Simulation summary

According to r²SCAN-L, pyrite-type LiO2 has a density of states within about 0.4 eV of the Fermi level of 1.252 states/eV per atom.
According to GGA-PBEsol, a Sn-on-Au substitution in fluorite-type AuAl2 (1 of 16 replaced) (remark: doubtful) has a density of states within about 0.4 eV of the Fermi level of 0.289 states/eV per atom.
At the HSEsol level, SrLaCoH6 in F-43m shows a density of states within about 0.4 eV of the Fermi level of 0.023 states/eV per atom and a spin polarisation near the Fermi level of 65.59 %.
At the r²SCAN-L level, a neutral P-site vacancy (next to 1 Al and 3 In) in InAl5N3P3 in P3m1, #156 (calculated in a cell of 48 atoms) shows a density of states within about 0.4 eV of the Fermi level of 0.082 states/eV per atom.
At the rVV10 level, a neutral S-site vacancy (site 4 of 4) in Zr2NbMoS8 in Imm2, #44 (calculated in a cell of 24 atoms) shows a density of states within about 0.4 eV of the Fermi level of 0.453 states/eV per atom.
At the r²SCAN level, Fe5Co5PtNi in Imm2, #44 shows a density of states within about 0.4 eV of the Fermi level of 0.474 states/eV per atom, a spin polarisation near the Fermi level of -47.32 % and a largest spin moment on one atom of 3.236 μB.
According to r²SCAN, a Co-on-W substitution in D019 WIr3 (1 of 6 replaced) has a density of states within about 0.4 eV of the Fermi level of 0.531 states/eV per atom, a spin polarisation near the Fermi level of -11.03 %, a net spin moment of the cell of 3.408 μB and a largest spin moment on one atom of 2.304 μB.
According to GGA-PBEsol, a neutral Ni-on-Ti antisite in Ti2Ni3Cu3 in R32, #155 (calculated in a cell of 32 atoms) has a density of states within about 0.4 eV of the Fermi level of 0.593 states/eV per atom.
According to r²SCAN, a neutral Ca-on-Co antisite in CaLaCo4 in F-43m, #216 (calculated in a cell of 24 atoms) has a density of states within about 0.4 eV of the Fermi level of 0.834 states/eV per atom, a spin polarisation near the Fermi level of -49.08 %, a net spin moment of the cell of 16.37 μB and a largest spin moment on one atom of 1.528 μB.
According to HSE, a Nb-on-Ti substitution in Sr3Ti2AlO9 in P-3m1, #164 (1 of 6 replaced) has a density of states within about 0.4 eV of the Fermi level of 0.264 states/eV per atom.
According to HSE, Cd substituting for Mg in MgRh4Zn2In in P4/mmm (1 in 4) has a density of states within about 0.4 eV of the Fermi level of 0.330 states/eV per atom.
According to GGA-PBEsol, a Zr-on-Co substitution in L10 CoPt (1 of 16 replaced) has a density of states within about 0.4 eV of the Fermi level of 1.127 states/eV per atom, a spin polarisation near the Fermi level of -57.90 %, a net spin moment of the cell of 32.97 μB and a largest spin moment on one atom of 1.932 μB.